DFT results

* Ru2MgO6 in P4_2/mnm, (101) surface plane, O termination above RuO: r²SCAN site-projected magnetic moment of the outermost Ru atoms 0.68 Bohr magnetons
* TaMnFeAl in F-43m, (110) surface, ending in TaMnFeAl over TaMnFeAl: r²SCAN site-projected magnetic moment of the outermost Ta atoms 0.68 Bohr magnetons, site-projected magnetic moment of the outermost Mn atoms 3.70 Bohr magnetons, site-projected magnetic moment of the outermost Fe atoms 2.46 Bohr magnetons
* tetragonal Heusler FeRh2Sb, (112) surface plane, FeRh2Sb termination above FeRh2Sb: r²SCAN site-projected magnetic moment of the outermost Fe atoms 3.41 Bohr magnetons
* MnCs4As2S8 in P-1, (010) surface plane, Cs termination above S: r2SCAN+rVV10 site-projected magnetic moment of the outermost Mn atoms 2.85 Bohr magnetons